Calculated properties

| Compound | Space group | Method | DOS at the Fermi level [per eV per atom] |
|---|---|---|---|
| ScNiGa4 | Cmcm | DFT (r2SCAN) | 0.29 |
| intermetallic LaZnAl | No. 62 | DFT (r2SCAN) | 0.29 |
| intermetallic La₂RhPd | No. 38 | DFT (r2SCAN) | 0.58 |
| intermetallic V₆IrPt | No. 200 | DFT (r2SCAN) | 0.99 |
| silver chromium oxide Ag₃Cr₂O₈ | No. 64 | DFT (r2SCAN) | 0.29 |
| intermetallic Sr₅Ag₄Zn | No. 123 | DFT (r2SCAN) | 0.82 |
| cesium silver mercury fluoride Cs₃Ag₂HgF₉ | No. 164 | DFT (r2SCAN) | 0.081 |
| lanthanum silver nitride La₅Ag₂N₂ | No. 46 | r²SCAN+rVV10 | 0.73 |
| silver fluoride Ag₃F₅ | No. 12 | DFT (r2SCAN) | 0.27 |
| intermetallic LaRhGa₅ | No. 123 | DFT (r2SCAN) | 0.30 |
| intermetallic Mg₂Ni₂Cu | No. 127 | DFT (r2SCAN) | 0.25 |
| UPd2Sn | Pnma | DFT (r2SCAN) | 0.77 |
| intermetallic Ca₂Au₂In | No. 127 | DFT (r2SCAN) | 0.54 |
| intermetallic La₈Ir₃PdAu₄ | No. 166 | DFT (r2SCAN) | 0.55 |
| silver zinc fluoride Ag₇ZnF₁₂ | No. 148 | DFT (r2SCAN) | 0.29 |
| Au1 Ba4 Br1 I2 | No. 10 | r²SCAN+rVV10 | 0.53 |
| MnPd2Sn4 | R-3m | DFT (r2SCAN) | 0.35 |
| intermetallic Ba₂CaIn₃Sn₄ | No. 115 | DFT (r2SCAN) | 0.49 |
| intermetallic Sc₃PdSn₃ | No. 12 | DFT (r2SCAN) | 0.46 |
| intermetallic V₁₄Al | No. 136 | DFT (r2SCAN) | 1.01 |
| V4Cr3 | R-3m | DFT (r2SCAN) | 0.93 |
| cubic perovskite CsEuF₃ | - | DFT (r2SCAN) | 0.13 |
| Ge1 Sn3 Te4 Y8 | No. 166 | r²SCAN+rVV10 | 0.14 |
| intermetallic MoCrNiIr | No. 47 | DFT (r2SCAN) | 0.50 |
| intermetallic Mg₆AgIn₅ | No. 65 | DFT (r2SCAN) | 0.36 |
| intermetallic CaCu₂Ga₅ | No. 71 | DFT (r2SCAN) | 0.26 |
| intermetallic YMgAgAl | No. 216 | DFT (r2SCAN) | 0.33 |
| BaMg2PtGa | I4mm | DFT (r2SCAN) | 0.78 |
| intermetallic Hf₅Sn₃ | No. 193 | DFT (r2SCAN) | 0.45 |
| intermetallic Mg₄PdSn₂ | No. 65 | DFT (r2SCAN) | 0.31 |
| intermetallic Sc₂MgRh₃ | No. 164 | DFT (r2SCAN) | 0.26 |
| copper gold germanide Cu₂AuGe | No. 62 | DFT (r2SCAN) | 0.26 |